First-principles data

We ran r²SCAN+rVV10 on a loss peak (mostly the Ge-H stretch of GeH2 bonded to two Si; the lower in wavenumber of 2 such) in the infrared difference spectrum (after less before, reacting groups only, field normal to the surface, 20 cm-1 line width) of the step H* + H* → H2(g) (with both atoms from the first of two neighbouring top atoms that aren't dimerised (SiH-H and GeH-H); each site atom also has an outer H) on Si(001)-(2×1) surface covered with adsorbed hydrogen (lateral cell size 2.4 nm²) (remark: not checked against measurements; this method's intensities are noisy on Si and Ge, and weak ones by twofold or more; the product may have lower forms) and found that its decrease in IR intensity per cell (single-line equivalent, matched by peak height) is 7.3 km/mol. We ran r²SCAN+rVV10 on a loss peak (mostly the antisymmetric Si-H stretch of SiH3 bonded to O) in the infrared difference spectrum (after less before, reacting groups only, field normal to the surface, 20 cm-1 line width) of the step O-H* + O-SiH3* → (O)2SiH2* + H2 (earlier: SiH3(NiPr2) binds at O-H and loses NiPr2 as HNiPr2) on amorphous SiO2 surface carrying 4.1 × 10¹⁴ OH/cm² (lateral cell size 1.5 nm²) (remark: not checked against measurements; one small patch, and a learned potential made the glass; the product may have lower forms) and found that its decrease in IR intensity per cell (single-line equivalent, matched by peak height) is 39 km/mol. When a loss peak (mostly the antisymmetric N-H stretch of hydrogen-bonded NH2 bonded to Si) in the infrared difference spectrum (after less before, reacting groups only, field normal to the surface, 20 cm-1 line width) of the step N-MoCl4* + NH3 → N-MoCl3(NH2)* + HCl (earlier: MoCl5 binds at N-H and loses Cl as HCl; one surface proton had also moved) on β-Si3N4(0001) with 6.0 NH2 and 6.0 NH per nm² (1.5 nm² cell) is calculated with r²SCAN+rVV10 (remark: not checked against measurements; the product may have lower forms), the decrease in IR intensity per cell (single-line equivalent, matched by peak height) is 12 km/mol.